F (one atom) on suspended graphene with a 21.8° tilt boundary of pentagons and heptagons
functional: r2SCAN+rVV10
remark: r2SCAN+rVV10 missed the one such barrier measured; bonds of the sheet break open
ETS for permeation (relative to the free atom): 3.08 eV
ETS for penetration relative to ½ F₂: 3.92 eV
relative energy of the penetration transition state, pristine-sheet adatom reference: 4.59 eV

Hf single atom on a free-standing 1H-MoSe₂ monolayer with a single O-for-Se substitution in the top Se layer
functional: r2SCAN+rVV10
remark: this method missed its lab check; the highest hop lies on one face, not in the crossing
energy at the penetration transition state, referenced to the free atom: -2.60 eV
energy relative to bulk Hf at the transition state for passing through: 4.09 eV
transition-state energy of through-layer migration, adatom on the pristine layer as reference: -0.28 eV